| crystal | case | theory | remark | avg. cation Bader charge, cation plane no. 7 [e] | avg. cation Bader charge, cation plane no. 8 [e] |
|---|---|---|---|---|---|
| wurtzite-phase Ga$_{0.67}$Sc$_{0.33}$N (0001) layer between two grounded Ti (0001) contacts | 8 cation planes thick, ordered alloy with zigzag chains of the rarer cation, hcp Ti strained to fit the film, single domain, planes counted from the interface that the polarization points away from | r2SCAN+rVV10 | not checked against measurements; an electrode reconstructed; an interface reacted | 1.17 | 0.06 |
| ferroelectric Pca2_1 ZrO$_2$(001) film sandwiched between Ag(111) electrodes under short-circuit conditions | 8 cation planes thick, fcc Ag strained to fit the film, abrupt single-domain model, polarization counted from cubic fluorite, planes counted from the interface that the polarization points away from | r2SCAN+rVV10 | not checked against measurements; the electrode is strained by up to 5.3% | 2.68 | 2.51 |